Calculated properties

Formula, Case, Method, Remark, ¹⁷O quadrupole coupling C_Q (eQV_zz/h) [MHz]
"a-InGaZnO4 (low density, 4.75 g/cc)", "O atom (bonded to 3 In and 1 Zn; 3.38 Å from the defect) at an O vacancy holding one H (charge +1; as H on metal; the missing O was bonded to 1 In, 1 Ga and 1 Zn; nearest metals Zn at 1.8 Å, Ga at 2.2 Å, In at 2.2 Å, Ga at 3.2 Å and Zn at 3.7 Å)", LAK on r2SCAN geometries, such values missed their lab check; a learned potential made the glass, 2.05